BaCr10O15 (barium chromium oxide) in Cmce, No. 64 by r²SCAN+U => E_hull 39 meV atom⁻¹, crystal density 5.39 g cm⁻³
Fe2OF2 in C2/c by r²SCAN+U shifted to the HSE06 gap => index of refraction at 25° to the a-axis for a wavelength of 589 nm 1.78, refractive index at 589 nm at 26° to the c axis 1.79, b-axis refractive index at 589 nm 1.81
AgPSe4 in P-1, No. 2 by r²SCAN+rVV10 => mh* (16° from b*) 1.1 mₑ, hole effective mass at 17° from the a axis 2.6 mₑ, hole effective mass along a direction 20° from [101] 4.2 mₑ
V-W-Zn compound V5W4Zn in P4/mmm, No. 123 by r2SCAN meta-GGA => relative change in magnetic moment per unit volumetric strain, (dM/M)/(dV/V) 14.1, bulk modulus (K) 208 GPa
Fe-Ni-Pt compound Fe3NiPt2 in C2/m, No. 12 by r2SCAN meta-GGA => net spin moment 1.75 μB per atom
Pb8Zn(BO3)6 in R-3, No. 148 by HSE06 hybrid DFT => theoretical VBM–CBM gap 4.01 eV
Au5InGe (gold indium germanide) in P4/mmm, No. 123 by r2SCAN meta-GGA => 450 nm reflectance 62 %, 550 nm reflectance 69 %, 633 nm reflectance 74 %, 650 nm reflectance 75 %
CuP2TeO8 in P21/m, No. 11 by r²SCAN+U => shortest P–O distance 1.50 Å, shortest Cu–O distance 1.87 Å, shortest Te–O distance 1.90 Å
Ca-Zn compound CaZn4 in Cmcm, No. 63 by r2SCAN meta-GGA => average volume per atom 18.6 Å^3/atom
Na3YSc2Te6 (sodium yttrium scandium telluride) in C2/m, No. 12 by r²SCAN+rVV10 shifted to the HSE06 gap => refractive index n for 589 nm light polarised normal to (001) 2.80, b-axis refractive index at 589 nm 3.31, index of refraction along a at a wavelength of 589 nm 3.31
Tl6AtBr5 in C2/m, No. 12 by r²SCAN+rVV10 => average net Bader charge per Tl atom 0.64 e, average net Bader charge per At atom -0.50 e, average net Bader charge per Br atom -0.67 e
Y-Bi compound Y5Bi in Cmmm, No. 65 by r2SCAN meta-GGA => average net Bader charge per Bi atom -1.99 e
Ba-Mg-In compound Ba2Mg12In5 in R-3m, No. 166 by r2SCAN meta-GGA => ε2^inter(0.5 eV) 136, ε2^inter(0.75 eV) 91, ε2^inter(1 eV) 65, ε2^inter(1.25 eV) 43, ε2^inter(1.5 eV) 34, ε2^inter(2 eV) 21
Sc-Ni-Sn compound Sc3NiSn2 in Pnma, No. 62, 119Sn Mössbauer spectrum by r2SCAN meta-GGA => site-averaged isomer shift δIS (CaSnO3 or SnO2 reference) 1.71 mm/s
Mo-Ni-Ga compound MoNi14Ga in P4/mmm, No. 123 by r2SCAN meta-GGA => EFG Vzz (Mo) -1.47 ×10²¹ V/m², Mo-site field-gradient asymmetry parameter 0.00, Mo quadrupolar coupling magnitude 0.784 MHz, highest-frequency Mo NQR line 0.235 MHz, EFG Vzz (Ga) -0.31 ×10²¹ V/m², Ga-site field-gradient asymmetry parameter 0.00
Sm2YIn3Te6 (samarium yttrium indium telluride) in C2/m, No. 12 by r²SCAN+rVV10 => Fermi-level density of states g(EF) in the presence of SOC 0.02 per eV per atom